* Cs₂AuMnBr₆ (cesium gold manganese bromide) [I4/mmm], (100) face, 7.7 Å film: HSE06 IP 7.15 eV
* Ti₂AlO (titanium aluminum oxide) [P6₃/mmc], neutral Ti monovacancy, 32-atom cell, from the pure elements: SevenNet-0 (machine-learned potential) defect formation enthalpy ΔHf 0.91 eV
* orthorhombic ZnSiN2 [Pna21], B substituting for Zn, 1 in 8: PET-OMat-S (machine-learned potential) energy of substitution 1.51 eV
* Ag2In [I41/amd], (001) surface, 12.6 Å film: r²SCAN work function φ 4.22 eV
* Sr₂CuO₂ClBr [I4mm], K on the Sr site (site 1 of 2), 1 in 10: SCAN+rVV10 (remark: doubtful: it includes the strain energy of another functional's geometry) energy of substitution 3.31 eV
* CoI₃ (cobalt iodide) [R3̄], 2D sheet, 3 layers: r²SCAN direction-averaged hole mass mh (harmonic mean) 0.669 mₑ
* Sn₃Ge₃Si₈ [R3m], neutral Sn monovacancy (site 1 of 3), 42-atom cell, from the pure elements: PET-OMat-S (machine-learned potential) (remark: doubtful: a label or description may not fit the structure that was computed) defect formation enthalpy ΔHf 1.80 eV
* LaPt₂AlSi (lanthanum platinum aluminum silicide) [P4/nmm]: v2-sregTM DOS within ~0.4 eV of EF 0.670 states/eV per atom
* Ba₃CaAg₄Se₂Te₂F₄ [I4mm]: HSE06 volume 23.0 Å³ per atom
* MgZn₇S₇Se [P3m1], neutral Zn monovacancy (site 2 of 7), 48-atom cell, from the pure elements: r²SCAN defect formation enthalpy ΔHf 4.42 eV
* Y3NiGa3Si2 [P31m]: PBEsol DOS within ~0.4 eV of EF 0.425 states/eV per atom
* SnPb₃Se₂Te₂ [Fmm2]: r²SCAN formation energy referenced to the Pmm2 phases of Pb₂SeTe and Sn₂SeTe -0.783 meV per atom
* Hg2Mo2Ni3Ir [I4mm]: r²SCAN mass per unit volume 13.67 g/cm3, mean distance to the closest neighbouring atom 2.656 Å, cell length a 3.911 Å, c-axis length 15.26 Å, mean separation ⟨d⟩ between iridium and its 12 closest neighbors 2.771 Å, mean separation ⟨d⟩ between nickel and its 12 closest neighbors 2.737 Å
* ScCrAs₂ (scandium chromium arsenide) [R3̄m]: SevenNet-l3i5 (machine-learned potential) C44 55.90 GPa, Poisson's ratio (Voigt–Reuss–Hill average) 0.264, polycrystalline P-wave velocity 4.658 km/s, transverse acoustic velocity vT in polycrystalline form 2.638 km/s, elastic-constant Debye temperature TD 329.3 K
* Pt4S3Se5, Bi substituting for Pt (site 4 of 4) in a sheet, 12.5% Bi: r²SCAN calculated gap between the highest occupied and lowest unoccupied levels 0.017 eV
* Cu₂InGaSe₂Te₂ [C2], As on the Te site, 25% As: r²SCAN calculated largest energy gap near the Fermi level 0.288 eV, calculated gap between the highest occupied and lowest unoccupied levels 0.000 eV